First-principles data

According to r²SCAN, Bi interstitial in a-SiO2 (q = +2, ensemble mean over amorphous models, lowest-energy site in each) (remark: this method missed its lab check; a learned potential made the glass) has a nearest-neighbor distance of Bi of 2.37 Å.
According to r²SCAN, an additional Bi atom in organosilicate glass (SiCOH) with a 25% fraction of CH2 bridging groups (q = +3, ensemble mean over amorphous models, lowest-energy site in each) (remark: this method missed its lab check; the glass is a bond-switching model) has a nearest-neighbor distance of Bi of 2.30 Å.
According to r²SCAN, an interstitial Bi atom in fluorinated silicate glass (SiOF) containing 7% F (q = +3, ensemble mean over amorphous models, lowest-energy site in each) (remark: this method missed its lab check; the glass is a bond-switching model) has a nearest-neighbor distance of Bi of 2.33 Å.
At the r²SCAN level, bismuth replacing silicon at the Frank partial dislocation bordering an inserted extra plane in cubic Si [No. 227] (Burgers vector 1/3⟨111⟩, line along ⟨110⟩, fault plane (111), core structure: 5/7 ring, with every atom fourfold, one defect per 15.4 Å of line) shows a dNN(Bi), bulk, q = +1 of 2.62 Å and a Löwdin atomic charge on Bi in the bulk (q = +1) of 0.31 e.